First-principles data

formula & symmetry & case & method & remark & result & experiment \\
\hline
RbMg$_2$Bi$_2$ & I4/mmm & - & r2SCAN+rVV10 & - & volume 32.6 Å³/atom & - \\
CaH$_2$ & Fm-3m & - & r²SCAN & - & bulk modulus 46 GPa & - \\
Li$_4$MnOF$_4$ & I4/mmm & - & r²SCAN & - & energy of formation -2.86 eV/atom & - \\
Sr$_2$ScO$_3$Cl & P4/nmm & - & r2SCAN+rVV10 & - & density 4.35 g/cm³; energy above competing phases -14 meV/atom; cohesive energy 5.96 eV/atom & - \\
RaBa & Pm-3m & - & r²SCAN & - & logarithmic mean energy of the phonons that couple in r2SCAN 4.4 meV; product of λ and the phonons' mean square energy in r2SCAN 6 meV² & - \\
Y$_2$FeN$_3$ & Immm & - & r2SCAN, averaged at 300 K & - & mean hole mass 1.05 mₑ & - \\
β-In2Se3 & R-3m & - & rev-vdW-DF2 & - & density 6.08 g/cm³; energy above competing phases 7 meV/atom & In2Se3 (orthorhombic): density = 5.67 g/cm³ \\
WFeSn & F-43m & - & r²SCAN & - & energy of formation 0.33 eV/atom & - \\
Li$_2$MgBi$_2$ & P-3m1 & - & r2SCAN+rVV10 & - & energy of formation -0.29 eV/atom & - \\
KThSe$_4$ & Pmmm & wavelength: 420, thickness: 10 & r2SCAN+rVV10 & - & yellowness b* 5; chroma C* 5; share of sunlight that a flat surface absorbs 59 %; share of daylight that a film 10 nm thick passes 88 %; width of the hyperbolic range of photon energy 2.78 eV & - \\
MnBr$_3$ & P3$_1$ & - & r2SCAN+rVV10 & - & volume 26.6 Å³/atom & - \\
ThCdAsN & P4/nmm & - & r²SCAN & - & electronic permittivity by r2SCAN 11.80 & - \\
LiTlCdO3 & C2/m & - & HSE06 & - & computed least direct gap 1.55 eV & - \\
AgAsS$_2$ & C2/c & - & r2SCAN+rVV10 & - & computed band gap 0.66 eV & AgAsS2 (phase not stated): band gap = 2.11 eV (295 K, indirect, polarization parallel to crystal axis, indirect absorption edge) \\
Ba$_2$LaTaO$_6$ & C2/m & - & HSE06 & without LO-TO splitting & top optical phonon 793 cm-1 & - \\
RhPdH$_4$ & P4/mmm & - & r²SCAN & - & energy of formation -0.01 eV/atom & - \\